Simulation summary

DFT (r2SCAN) gives La2CuGa in P4/mmm a width of the photon-energy range with hyperbolic dispersion of 0.00 eV and an average interband ε₂ between 800 and 2500 nm of 36. r2SCAN shifted to the HSE06 gap gives RbLiMgB₄H₁₆ in Aea2 a direct absorption onset at α = 1 μm⁻¹ of 8.18 eV, a calculated absorption onset relative to the band gap of 0.41 eV, a direct absorption onset at α = 10 μm⁻¹ of 8.47 eV, an absorption coefficient at 589 nm from direct transitions of 0.00 per μm and an ideal solar cell efficiency η (thickness L = 0.5 μm, direct absorption) of 0.0 %. DFT (r2SCAN) predicts that In₄YCaO₈ in R3m has an unscreened intraband plasma energy of 2.44 eV, a minimum Drude plasma frequency over polarization directions of 2.25 eV, a lowest volume plasmon energy Ep of 1.20 eV, an interband threshold energy Eib of 1.30 eV, an extent of the optically clear region above the plasmon energy of 0.10 eV and a solar absorptance of an opaque sample of 80 %. hybrid DFT (HSE06) gives C24H30Dy2O18P6 in P-1 (remark: 4f levels left out) a calculated minimum direct band gap of 5.01 eV. DFT (r2SCAN) gives gamma-NiZrH₃ a spectral reflectance R(λ) at 450 nm of 41 %, a spectral reflectance R(λ) at 550 nm of 42 %, a spectral reflectance R(λ) at 633 nm of 44 % and a spectral reflectance R(λ) at 650 nm of 44 %. r2SCAN+rVV10 gives BiLa₄PS₂ in P2/m a bulk resistivity times mean free path along the axis where the product is largest of 29.8 ×10⁻¹⁶ Ω m². r2SCAN+rVV10 gives PdV2Te6 in C2/m an avg. Bader vol. (Pd) of 18.1 Å3, an avg. Bader vol. (V) of 11.4 Å3 and an avg. Bader vol. (Te) of 32.1 Å3. DFT (r2SCAN) gives Sc2MgRh3 in P-3m1 a bulk resistivity times mean free path along the axis where the product is largest of 18.7 ×10⁻¹⁶ Ω m². DFT (r2SCAN) gives Co₂AsP in P2₁/m a bulk resistivity times mean free path along the axis where the product is largest of 23.2 ×10⁻¹⁶ Ω m² and a transport spin polarisation of 27 %. DFT (r2SCAN) gives Y3Nb3Ru10B4 in Amm2 a first-neighbor distance r(Ru–B) of 2.23 Å, a first-neighbor distance r(Nb–Ru) of 2.67 Å and a first-neighbor distance r(Y–B) of 2.76 Å. DFT (r2SCAN) gives Zr₅Si₂Te₂ in Cmce a Zr 4d orbital occupancy per atom of 3.3, a centroid of the occupied Zr 4d PDOS (EF = 0) of -2.23 eV, a Si 3p orbital occupancy per atom of 2.9, a centroid of the occupied Si 3p PDOS (EF = 0) of -3.33 eV, a Te 5s orbital occupancy per atom of 1.6 and a centroid of the occupied Te 5s PDOS (EF = 0) of -12.73 eV. r2SCAN+U predicts that TaTiCa₂O₆ in P2₁/m has an average partial charge on calcium by Bader partitioning of 1.60 e, an average partial charge on titanium by Bader partitioning of 2.08 e, an average partial charge on tantalum by Bader partitioning of 2.97 e and an average partial charge on oxygen by Bader partitioning of -1.37 e. r2SCAN+rVV10 predicts that K2MnHfSe4 in P2/m has a me* of 0.54 m_0. DFT (r2SCAN) predicts that the Mössbauer signal from 193Ir nuclei in Zn₃IrNi₁₂ in P4/mmm has an Ir isomer shift relative to Ir metal of 0.86 mm/s. DFT (r2SCAN) predicts that B32 lithium aluminide has a shear modulus G of 41.1 GPa, a Young's modulus of 96.9 GPa, a Poisson's ratio ν of 0.18, a density of 1.77 g/cm³, a bulk modulus under hydrostatic loading of 50.4 GPa and a universal anisotropy factor AU of 1.4. In the lab, it shows a density of 1.725 g/cm³ (δ, cubic). DFT (r2SCAN) predicts that hcp platinum has a spectral reflectance R(λ) at 450 nm of 65 %, a spectral reflectance R(λ) at 550 nm of 70 %, a spectral reflectance R(λ) at 633 nm of 77 % and a spectral reflectance R(λ) at 650 nm of 78 %.